Simulation summary

DFT-r2SCAN run on interstitial Ge in amorphous SiO₂, charge +3, mean over cells' lowest sites (remark: this method missed its lab check; a learned potential made the glass; charge or spin leaves the guest in some cells) finished: NN distance around Ge = 1.80 angstrom